Calculated properties

formula; case; method; remark; result
disordered RuO2 adlayer on Ru(0001) with surface OH coverage of 3.8 per nm² (model of native RuOx on Ru); "tricarbonyl(trimethylenemethane)ruthenium adsorbed on a full inhibitor layer of pyridine (bound by pyridine → pyridine*; 1.9 per nm²), slab cell with a surface area of 1.57 nm²"; r2SCAN+rVV10; "one patch of a glass that a learned potential made; the reference layer relaxed to a lower form"; "nearest-neighbour distance from the molecule's C to surface H 2.44 Å; z(Ru, precursor) − z(top heavy atom, undisturbed layer) -0.6 Å; net Bader charge on the adsorbed molecule -0.02 e"
a-HfO2 (6.7 OH/nm²); bis(cyclopentadienyl)cobalt adsorbed, slab cell with a surface area of 1.19 nm²; r2SCAN+rVV10; one patch of a glass that a learned potential made; "nearest-neighbour distance from the molecule's C to surface H 2.30 Å; net Bader charge on the adsorbed molecule 0.00 e"
θ-phase TaN(0001) capped by one monolayer of NH in the next N positions; aniline adsorbed, slab cell with a surface area of 0.89 nm²; r2SCAN+rVV10; a structure isn't fully relaxed; "nearest-neighbour distance from the molecule's C to surface H 2.62 Å; net Bader charge on the adsorbed molecule 0.01 e"